Calculations on ZnMgSe2 (P63mc) (external pressure of 2 GPa) with MACE-MPA-0+D3(BJ) (machine-learned potential) yield a cell volume per atom of 23.7 Å^3/atom.